Calculated properties

At the HSE06 ΔSCF level, an O atom (bonded to 1 H at 1.00 Å, 1 Zn at 1.97 Å, 1 Ga at 2.02 Å and 1 In at 2.35 Å; bonded to the added H; 1.6 Å into the amorphous In3GaZn2O8 from the interface) at an O vacancy with added H (charge +3; 0.9 Å into the amorphous In3GaZn2O8 from the interface) in a stack of bilayer of a-Al2O3 on top of a-In3GaZn2O8 (remark: atoms' shifts narrowly missed their lab check; one small model of the interface; includes a wider rearrangement of the stack; atoms move off their sites; the passivant doesn't stay bonded at the defect) shows an O 1s core-level shift with respect to the mean binding energy in the interior of a-In3GaZn2O8 without the defect of 2.13 eV.
According to r2SCAN ΔSCF on HSE06 geometries, an O atom (bonded to 2 Si at 1.65 Å with an angle of 127°; 2.5 Å from the defect's centre; 1.4 Å into the Si0.5Ge0.5 from the interface) at interstitial H (charge 0; spin moment 1 μB; 0.6 Å into the amorphous SiO2 from the interface) in a stack of SiO2 on Si0.5Ge0.5(001) pseudomorphic to Si (remark: atoms' shifts narrowly missed their lab check; one small model of the interface; the alloy is an ordered stand-in; the mean of any spin-split line; includes a wider rearrangement of the stack) has an O 1s core-level shift relative to the same atom in the defect-free structure of 0.28 eV.
According to PBEsol ΔSCF on r2SCAN geometries, Au on the Zr site in monoclinic zirconia (charge -1, atom: O with 3 Zr at 2.05 to 2.18 Å, 3.0 Å from the defect) (remark: such values missed their lab check) has an O 1s core-level shift relative to the same site in the perfect crystal of -0.89 eV and an O 1s binding energy minus its site-averaged value in the defect-free lattice of -0.67 eV.
At the HSE06 ΔSCF on r2SCAN geometries level, an O atom (neighbours In at 2.10 Å (which has 5 O), In at 2.18 Å (5 O), In at 2.35 Å (5 O), In at 2.38 Å (5 O); 2.6 Å from the defect) at an O vacancy holding two H (charge 0; as two H on metals; the missing O was bonded to 4 In; nearest metals In at 2.2 Å, In at 2.2 Å, In at 2.2 Å, In at 2.4 Å and In at 3.7 Å) in amorphous In-Ga oxide (In:Ga = 3:1) (remark: not checked against measurements; a learned potential made the glass) shows a ΔE_B(O 1s) with respect to the pristine-film O average of -0.11 eV.
At the r2SCAN ΔSCF level, the Si-vacancy pair (Si_Y–V_Y) in bixbyite yttrium oxide (charge -2, on the Y site with 6 O at 2.25 to 2.33 Å, atom: O with 1 Si at 1.64 Å and 2 Y at 2.43 to 2.46 Å, 1.6 Å from the defect) (remark: such values missed their lab check) shows a ΔE_B(O 1s) relative to the perfect crystal of 0.00 eV, an initial-state contribution to the O 1s core-level shift relative to the perfect crystal of -0.50 eV and a final-state relaxation contribution to the O 1s BE shift from the perfect-lattice value of 0.50 eV.
At the HSE06 ΔSCF on r2SCAN+rVV10 geometries level, an O atom (in CH3O3Zn; bonded to C, O and Zn) of the adsorbed product of the step O-ZnMe* + O3 → O-Zn(OOOMe)* (earlier: ZnMe2 binds at O-H and loses Me as CH4) on (101) face of alpha-cristobalite SiO2 carrying 4.9 hydroxyls per square nanometre as single silanols (surface coverage 0.61 nm⁻²) (remark: not checked against measurements; the product may have lower forms; less sure, as electrons probably drifted into a level that the hole pulls down) shows an O 1s core-level shift (CLS) from O bonded to O in the free O3 molecule of -1.86 eV.
At the HSE06 ΔSCF level, an O atom (bonded to 1 Ga at 1.91 Å, 2 Zn at 2.02 to 2.16 Å and 1 Sn at 2.15 Å; bonded to the added Sn; 1.7 Å into the amorphous InGaZnO4 from the interface) at Sn on Ga's site (charge +1; 3.3 Å into the amorphous InGaZnO4 from the interface) in a stack of bilayer of a-HfO2 on top of a-InGaZnO4 (remark: atoms' shifts narrowly missed their lab check; one small model of the interface; includes a wider rearrangement of the stack) shows an O 1s core-level shift relative to the same atom in the defect-free structure of 1.00 eV.
According to r2SCAN ΔSCF on r2SCAN+rVV10 geometries, an O atom (bonded to 3 Co of the surface) of the adsorbed product of the step OH* → O* + H* (earlier: OH is adsorbed alone) on Co(0001) (clean surface) (surface coverage 1.19 nm⁻²) (remark: not checked against measurements; the product may have lower forms) has an E_B(O 1s) + Φ(adsorbate-free surface) − E_B(O 1s of O bonded to 2 H in gas-phase H2O) of -5.79 eV, an O 1s binding-energy shift excluding final-state relaxation, with the pre-adsorption surface work function added (reference: O bonded to 2 H in gas-phase H2O) of 0.65 eV and a final-state (FS) term of the O 1s CLS (ref. O bound to 2 H in H2O gas, adsorbate-free surface WF added) of -6.44 eV.
At the r2SCAN ΔSCF level, an O atom (bonded to 2 Hf at 2.09 to 2.10 Å and 2 Zr at 2.16 to 2.49 Å; 2.4 Å from the defect's centre; 3.5 Å into the orthorhombic Hf0.5Zr0.5O2 from the electrode's outer plane that the polarization points towards) at an O vacancy (4.1 Å into the orthorhombic Hf0.5Zr0.5O2 from the electrode's outer plane that the polarization points towards) in a stack of orthorhombic Hf0.5Zr0.5O2 between W(001) electrodes (remark: atoms' shifts narrowly missed their lab check; one small model of the interface; the shift's zero is unsure by a few tenths of an eV) shows an O 1s CLS referenced to the mean line 3 to 5.5 Å from the electrode in the orthorhombic Hf0.5Zr0.5O2 without the defect of 0.23 eV.
At the HSE06 ΔSCF on r2SCAN geometries level, the Al-O pair (Al_B–O_N) in h-boron nitride (at the measured lattice, charge +1, atom: O with 2 B at 1.45 Å and 1 Al at 1.79 Å, part of the defect) (remark: such values missed their lab check) shows an O 1s BE shift referenced to the oxygen-on-nitrogen defect with charge +1 of -1.08 eV.
At the LAK ΔSCF on r2SCAN geometries level, the O atom (of those within 4 Å) whose 1s level changes most at an O vacancy (charge 0) in amorphous indium gallium zinc oxide with an atomic ratio of In:Ga:Zn = 2:1:2 (remark: not checked against measurements; a learned potential made the glass; some sites may ionize in a larger cell; some sites include a lasting rearrangement of the glass) shows a chemical shift of the O 1s binding energy with respect to its average in the defect-free film, averaged over the 3 O atoms bound to 1 In and 2 Ga of 0.05 eV.
According to LAK ΔSCF on r2SCAN geometries, an added O atom (bonded to 2 Hf at 2.10 to 2.29 Å and 3 Mo at 2.19 to 2.27 Å; 1.5 Å outside the electrode's outer plane) at interstitial O (1.5 Å outside the electrode's outer plane) in a stack of monoclinic HfO2(010) film contacted on both sides by Mo(110) (remark: atoms' shifts narrowly missed their lab check; one small model of the interface; the shift's zero is unsure by a few tenths of an eV) has a ΔE_B(O 1s) with respect to the mean E_B 3 to 5.5 Å from the metal in monoclinic HfO2(010) without the defect of 0.16 eV.
According to PBEsol ΔSCF on HSE06 geometries, an O atom (bonded to 1 H at 0.98 Å and 2 In at 2.11 to 2.20 Å; bonded to the added H; 4.1 Å into the amorphous InGaZnO4 from the interface) at C on O's site with added H (charge +7; 2.8 Å into the amorphous InGaZnO4 from the interface) in a stack of bilayer of a-Al2O3 on top of a-InGaZnO4 (remark: atoms' shifts narrowly missed their lab check; one small model of the interface; includes a wider rearrangement of the stack; an unsure alignment; atoms move off their sites) has an O 1s core-level shift relative to the same atom in the defect-free structure of 2.34 eV, an O 1s ΔBE, initial-state part (with defect minus without, same atom) of 1.85 eV and a final-state contribution to the O 1s core-level shift relative to the same atom without the defect of 0.49 eV.
At the HSE06 ΔSCF level, an O atom (bonded to 3 Al at 1.88 to 1.95 Å and 1 Zn at 2.22 Å; 5.1 Å from the defect's centre; 0.6 Å into the amorphous Al2O3 from the interface) at an O vacancy (charge 0; 1.0 Å into the amorphous InGaZn4O7 from the interface) in a stack of bilayer of a-Al2O3 on top of a-InGaZn4O7 (remark: atoms' shifts narrowly missed their lab check; one small model of the interface; includes a wider rearrangement of the stack; atoms move off their sites) shows an O 1s core-level shift with respect to the mean binding energy in the interior of a-Al2O3 without the defect of 1.56 eV.
At the LAK ΔSCF on r2SCAN geometries level, an O atom (neighbours Ga at 1.93 Å (which has 4 O), In at 2.11 Å (5 O), In at 2.13 Å (5 O), In at 2.24 Å (6 O)) in amorphous indium gallium zinc oxide with an atomic ratio of In:Ga:Zn = 4:1:1 (quenched structure 5, no defects) (remark: not checked against measurements; a learned potential made the glass) shows a ΔE_B(O 1s) with respect to the pristine-film O average of 0.93 eV.
At the PBEsol ΔSCF on HSE06 geometries level, an O atom (bonded to 3 Hf at 2.04 to 2.31 Å; 5.0 Å from the defect's centre; 4.2 Å into the amorphous HfO2 from the interface) at an O vacancy (charge 0; 0.4 Å into the amorphous HfO2 from the interface) in a stack of bilayer of a-HfO2 on top of a-In3GaZn2O8 (remark: atoms' shifts narrowly missed their lab check; one small model of the interface) shows an O 1s core-level shift relative to the same atom in the defect-free structure of 0.04 eV, an O 1s ΔBE, initial-state part (with defect minus without, same atom) of 0.07 eV and a final-state contribution to the O 1s core-level shift relative to the same atom without the defect of -0.03 eV.